Compound; Symmetry; System; Functional; Remark; Result
Ta4Nb5Rh; P4/mmm; (110) surface, 9.2 Å film; r2SCAN+rVV10; doubtful: it includes the strain energy of another functional's geometry; surface formation energy 2.68 J/m2
orthorhombic HfTi2VO8; Immm; -; r²SCAN; -; ΔH_f -3.21 eV atom⁻¹
α-V2O5; Pmmn; (100) surface plane, slab thickness = 8.8 Å; LDA; doubtful: it includes the strain energy of another functional's geometry; surface formation energy 0.88 J/m2
SrZnO2; P3121; N substituting for O, 1 in 18; PBEsol; -; energy of substitution 4.91 eV
La2AgCu; Pmc21; (110) surface, 3.7 Å film; WC; doubtful: it includes the strain energy of another functional's geometry; surface formation energy 1.34 J/m2
monoclinic MgCd4Zn3S8; Cm; -; SevenNet-l3i5 (machine-learned potential); -; "Voigt–Reuss–Hill shear modulus 18.67 GPa; modulus of elasticity (Hill average) 50.58 GPa; ν_H 0.354"
CuC2N3; Cmcm; Co substituting for Cu, 1 in 8; r2SCAN+D3(BJ); -; "calculated widest band gap in the vicinity of the Fermi level 1.299 eV; calculated electronic gap between occupied and empty levels 1.299 eV"
H3CdSI3; P1; -; HSE06+D3; -; calculated E_gap 3.27 eV
monoclinic TiSn3S8; P2/m; 2D sheet, 1-layer; rev-vdW-DF2; -; conduction-band effective mass 0.42 m₀
triclinic Cs2SnZn2Te4; P-1; neutral native Sn interstitial (Sn(i)), 27-atom cell, μ_i = μ_i(pure element); HSE06; doubtful: it includes the strain energy of another functional's geometry; formation energy 2.39 eV
monoclinic Fe2Pd8Sb; C2/m; (110) surface plane, slab thickness = 7.6 Å; PBEsol; -; vacuum work function 4.63 eV
rhombohedral ZrGe4SiN8; R3m; neutral N-site vacancy (V(N)) (next to 3 Ge and 1 Si), 28-atom supercell; PBEsol; doubtful; "cell spin magnetic moment 0.249 μB; largest atomic spin magnetic moment 0.016 μB"
CaSnO3; Cmcm; (110) surface, 6.0 Å film; r²SCAN; -; electron affinity 3.09 eV
chalcopyrite AgAlS2; -; -; MACE-MPA-0 (machine-learned potential); -; ΔH_f -0.77 eV atom⁻¹
orthorhombic TiVO4; C2221; (110) surface plane, slab thickness = 13.8 Å; r2SCAN+D3(BJ); doubtful: it includes the strain energy of another functional's geometry; surface formation energy 1.04 J/m2
Hf2Se3; P21/m; neutral Se interstitial, 30-atom cell, Se-rich; optB88-vdW; doubtful: it includes the strain energy of another functional's geometry; formation energy 1.92 eV
trigonal Ba3FeSn2O9; P-3m1; -; r²SCAN; -; "electronic DOS in a window of about ±0.4 eV centered on the Fermi energy 0.103 states/eV per atom; spin polarization P close to the Fermi level 92.11 %; largest atomic spin magnetic moment 3.461 μB"
monoclinic MgH4O2I2; C2/m; Te-for-I substitution (Te(I)), substitution level 1/6; r²SCAN; -; energy of substitution 2.40 eV
orthorhombic Ge2Si2C; Imm2; (100) surface plane, slab thickness = 7.1 Å; r²SCAN; -; "average nearest-neighbor distance 2.121 Å; minimum distance between any two atoms 1.843 Å"
Ga4TeSe3; Pmn21; S substituting for Te, 1 in 4; LDA; -; "calculated widest band gap in the vicinity of the Fermi level 0.659 eV; calculated electronic gap between occupied and empty levels 0.659 eV"
rhombohedral InGa3N2Sb2; R3m; neutral Sb-on-In antisite defect (Sb(In)), 32-atom cell, μ_i = μ_i(pure element); HSE06; doubtful: it includes the strain energy of another functional's geometry; formation energy 1.36 eV
FeCu2Al4; I4/mmm; (101) surface, 7.6 Å film; r²SCAN; -; electronic DOS in a window of about ±0.2 eV centered on the Fermi energy 0.581 states/eV per atom
NiAs-type NbS; -; Cl-for-S substitution (Cl(S)), substitution level 1/18; HSE06; -; electronic DOS in a window of about ±0.4 eV centered on the Fermi energy 0.511 states/eV per atom
orthorhombic Fe5Pt2Ni; Pbam; neutral Ni-site vacancy (V(Ni)), 32-atom cell, μ_i = μ_i(pure element); r²SCAN; -; formation energy 1.66 eV